We ran DFT (r2SCAN) on the Ca-Au-Ga compound CaAuGa$_{3}$ [No. 107] and found that its electric field gradient V$_{zz}$ at Ca is 2.06 ×10²¹ V/m², its η$_{Q}$(Ca) is 0.00, its magnitude of e²qQ/h at the Ca site is 2.03 MHz and its Ca NQR frequency ν$_{NQR}$ (highest line) is 0.435 MHz.
When Ba4Sr5Ca4 [I4/m] is calculated with DFT (r2SCAN), the electric field gradient V$_{zz}$ at Ba is -3.79 ×10²¹ V/m², the η$_{Q}$(Ba) is 0.71, the magnitude of e²qQ/h at the Ba site is 21.6 MHz, the Ba NQR frequency ν$_{NQR}$ (highest line) is 11.7 MHz, the electric field gradient V$_{zz}$ at Ca is 0.43 ×10²¹ V/m² and the η$_{Q}$(Ca) is 0.29.
We ran DFT (r2SCAN) on lanthanum gallium silicide (LaGaSi) [No. 51] and found that its electric field gradient V$_{zz}$ at La is 3.31 ×10²¹ V/m², its η$_{Q}$(La) is 0.98, its magnitude of e²qQ/h at the La site is 16.5 MHz, its La NQR frequency ν$_{NQR}$ (highest line) is 3.17 MHz, its electric field gradient V$_{zz}$ at Ga is 1.78 ×10²¹ V/m² and its η$_{Q}$(Ga) is 0.10.
When the La-Mg-Ni compound La$_{3}$MgNi$_{3}$ [No. 63] is calculated with DFT (r2SCAN), the electric field gradient V$_{zz}$ at Mg is 2.76 ×10²¹ V/m², the η$_{Q}$(Mg) is 0.31, the magnitude of e²qQ/h at the Mg site is 13.3 MHz and the Mg NQR frequency ν$_{NQR}$ (highest line) is 3.91 MHz.